Simulation summary

formula & symmetry & case & expt. & method & calculated band-gap energy [eV] \\
\hline
Ag6Li3Zn5 & Amm2 & - & - & WC & 0.00 \\
(1 1 0)-oriented CoCu4Ni5 surface & P4/mmm & 7.0 Å thick & - & HSE06 & 0.00 \\
(10-11)-oriented Ag5Al2 surface & R-3m & 5.0 Å thick & - & r2SCAN & 0.00 \\
(0 0 1)-oriented CoPt surface & P4/nmm & 21.7 Å thick & bulk CoPt (phase not stated): band gap 0 eV (metallic, no gap) & HSE06 & 0.00 \\
PbSO & P213 & - & - & WC & 0.00 \\
CaAl2Si2-type BaMg2As2 & P-3m1 & (11-20) surface, 11.2 Å film & - & HSE06 & 1.67 \\
(0 1 0)-oriented NiS4Zr2 surface & Cm & 7.3 Å thick & - & HSE06 & 1.39 \\
Ir2Si & Pnma & (001) surface, 15.3 Å film & - & N12 & 0.00 \\